Calculated properties

Formula  Case  Functional  Remark  Result
amorphous In-Ga-Zn oxide (In:Ga:Zn = 2:1:3)  O atom (bonded to 4 In; 3.98 Å from the defect) at an O vacancy with one H 3.7 Å away (charge +1; as H on metal; the missing O was bonded to 3 In and 2 Zn; the metals nearest to the vacant site are Zn at 2.2 Å, In at 2.2 Å, In at 2.3 Å, In at 2.5 Å and Zn at 2.5 Å)  DFT-r2SCAN  not checked against measurements; a learned potential made the glass; without the cell's charged background, about 0.2 eV higher per unit of positive charge; with the core hole its sign may differ  initial-state O 1s binding-energy shift (relative to its element's mean in the defect-free film) 0.24 eV; initial-state O 1s binding-energy shift (relative to the same atom without the defect) 0.19 eV
w-AlN  N-site Sb, charge -1, spin 1/2, about Cs symmetry, nucleus: Sb with 4 Al at 2.36 to 2.41 Å, part of the defect, 2.41 Å from the atom with the most spin  PBEsol on HSE06 geometries  the isotropic part lacks core polarization; in a test radical the isotropic part was over 25% off the all-electron value  isotropic ¹²¹Sb hyperfine coupling a -11.4 MHz; axial ¹²¹Sb hyperfine coupling b (A∥ = a + 2b) 0.75 MHz
first intermediate in the aqueous cleavage of the Si-Si bond of SiH3-SiH3 (a cluster model of silicon) by F⁻  2 further explicit waters, etchant at 1 mol/L, associative path; at this point: adduct  ωB97M-V/SMD//B3LYP-D4  -  Si-Si Wiberg bond order (bond to the leaving group) 0.98; intrinsic atomic orbital charge on the central Si 0.55 e; intrinsic atomic orbital charge on the leaving Si 0.33 e; Si-F Wiberg bond order (new bond) 0.25
the gas-phase protolysis NiCl2 + HN(CH3)2 → Ni(N(CH3)2)Cl + HCl  -  ωB97M-V//ωB97X-D3(BJ)  -  Eckart tunneling factor at the highest transition state (100 °C) 1; Eckart tunneling factor at the highest transition state (200 °C) 1; Eckart tunneling factor at the highest transition state (300 °C) 1; Eckart tunneling factor at the highest transition state (400 °C) 1
the reaction Ru(C6H6)(chd)* → Ru(cyclo[CH2CHCHCHCHCH])(C6H6)* + H* on Al/Ru-terminated RuAl(110)  chd: 1,3-cyclohexadiene  harmonic transition-state theory on r2SCAN+rVV10//rev-vdW-DF2  the same calculation in rev-vdW-DF2 missed its lab check on barriers; an adsorbate's ring lies on the surface, and has nearly left its metal; the barrier may be too low, as DFT didn't follow the whole path; the slab's lower magnetic state isn't used  log10 of the backward rate constant in s⁻¹ (300 °C, per site at unit coverages) -11.5
α-cristobalite SiO2(101) with 4.9 single silanols per nm²  band of the O-H stretch of OH bonded to Hf and Zr (one mode per cell) at the reacting site after the step Zr-O-H* + HfCl4 → Zr-O-HfCl3* + HCl (earlier: ZrCl4 binds at O-H and loses Cl as HCl, then H2O replaces the grafted group's Cl with OH, releasing HCl (three times)), 1.6 nm² cell  r2SCAN+rVV10  the product may have lower forms  mean length of the stretching bonds 0.963 Å; Cartesian force constant between the bond's two atoms (along the bond) 49.4 eV/Å²
aqueous conversion of [CeO(C2H5NO2)(H2O)5]²⁺ (pentagonal bipyramidal, singlet, ligand bound by 1 carboxyl O, protonated at amine N) to [CeO(C2H5NO2)(H2O)4]²⁺ (pentagonal bipyramidal, singlet, ligand bound by 2 carboxyl O, protonated at amine N)  balanced by liquid water; ligand, in any protonation state: glycinate  LC-ωPBE-D3(BJ)/SMD//B3LYP-D4 with no outer waters  not checked against measurements  standard Gibbs energy change at 25 °C -9.2 kJ/mol
bare α-Fe2O3(01-12)  reaction Fe(OCH3)2* + CH3OH(g) → Fe(OCH3)3* + H* (on O) at a top Fe atom (originally bonded to 5 O), 1.35 nm² cell  r2SCAN+rVV10  not checked against measurements  reaction energy of the ligand's uptake -1.63 eV